MS-B86bl predicts that As2 Cs3 Na2 Rb1 [P3m1, #156] (remark: doubtful: it includes the strain energy of another functional's geometry) has a formation energy of -0.29 eV/atom.